First-principles data

At the PBEsol, quasi-harmonic to first order level, La4Ge3 (I-43d) shows a PBEsol coefficient of linear thermal expansion (CLTE) at 300 K, averaged over the three axes of 10.2 ppm/°C, a linear thermal expansivity α averaged from 300 K to 1000 K using the PBEsol functional of 10.1 ppm/°C, a GGA-PBEsol mean Grüneisen coefficient at 300 K of 1.12 and an α$_V$ B$_T$ (300 K, PBEsol) of 1.64 MPa/K.
At the PBEsol, quasi-harmonic to first order level, ScZr$_2$C$_3$ (P$\bar{3}$m1) shows a PBEsol coefficient of linear thermal expansion (CLTE) at 300 K, averaged over the three axes of 6.3 ppm/°C, a linear thermal expansivity α averaged from 300 K to 1000 K using the PBEsol functional of 7.6 ppm/°C, a GGA-PBEsol mean Grüneisen coefficient at 300 K of 1.51 and an α$_V$ B$_T$ (300 K, PBEsol) of 3.82 MPa/K.
At the PBEsol, quasi-harmonic to first order level, NdRe$_4$Si$_2$ (Cmmm) shows a PBEsol coefficient of linear thermal expansion (CLTE) at 300 K, averaged over the three axes of 5.7 ppm/°C, a linear thermal expansivity α averaged from 300 K to 1000 K using the PBEsol functional of 6.2 ppm/°C and a GGA-PBEsol mean Grüneisen coefficient at 300 K of 1.37.
When TiC (Fm-3m) is measured, the linear thermal expansion coefficient is 7.4 10⁻⁶/K (mean value). At the PBEsol, quasi-harmonic to first order level, rock salt TiC shows a PBEsol coefficient of linear thermal expansion (CLTE) at 300 K, averaged over the three axes of 5.7 ppm/°C, a linear thermal expansivity α averaged from 300 K to 1000 K using the PBEsol functional of 7.3 ppm/°C, a GGA-PBEsol mean Grüneisen coefficient at 300 K of 1.56 and an α$_V$ B$_T$ (300 K, PBEsol) of 4.42 MPa/K.
According to PBEsol, quasi-harmonic to first order, LaOsPO (P4/nmm) has a PBEsol coefficient of linear thermal expansion (CLTE) at 300 K, averaged over the three axes of 7.0 ppm/°C, a linear thermal expansivity α averaged from 300 K to 1000 K using the PBEsol functional of 7.6 ppm/°C and a GGA-PBEsol mean Grüneisen coefficient at 300 K of 1.11.
According to PBEsol, quasi-harmonic to first order, Yb$_2$InPb$_2$ (Cmmm) has a PBEsol coefficient of linear thermal expansion (CLTE) at 300 K, averaged over the three axes of 21.8 ppm/°C, a GGA-PBEsol mean Grüneisen coefficient at 300 K of 1.88 and an α$_V$ B$_T$ (300 K, PBEsol) of 2.96 MPa/K.